formula; space group; case; theory; mean distance from C to 4 Ge neighbours (for the defect's C, 64-site cell, one k-point) [Å]
diamond-cubic Ge; Fd-3m, #227; substitutional C, defect charge 0, -43m point symmetry, lattice constant taken from experiment; HSE06; 2.104